Computed values

formula	symmetry	system	functional	electron affinity χ [eV]	experiment
ferroelectric orthorhombic hafnium oxide	-	(1 0 0) slab, 7.8 Å thick film	r2SCAN+rVV10	2.99	HfO2 (phase not stated): electron affinity = 2.5 eV
wurtzite mercury telluride	-	(11-20) slab, 11.5 Å thick film	GGA-PBE	4.30	HgTe (F-43m): electron affinity = 5.5 eV
BaCdPF	P4/nmm	(100) surface, 6.6 Å film	GGA-PBE	2.87	-
rock-salt magnesium selenide	-	(1 1 0) slab, 9.7 Å thick film	vdW-DF	4.11	-
monoclinic Pb₆S₅Se	#12	(0 1 0) slab, 12.6 Å thick film	GGA-PBE	3.30	-
CsCl-type CsI	Pm-3m	(110) surface, 12.7 Å film	DFT-LDA	1.79	CsI (Pm-3m): electron affinity = 0.1 eV
monoclinic WMoS₄	#12	nanosheet, 4 ML	DFT-LDA	4.52	-
trigonal Te	P3121	(0001) surface, 11.9 Å film	GGA-PBE	5.27	Te (P3121): electron affinity = 4.44 eV (298 K)